Simulation summary

| crystal | system | theory | remark | maximum atomic displacement in the sheet [Å] | total spin moment M_s [μB] |
|---|---|---|---|---|---|
| one H2O molecule on free-standing graphene with a divacancy | at the physisorption minimum | r2SCAN+rVV10 | the molecule can also react with the sheet | 0.01 | 0.00 |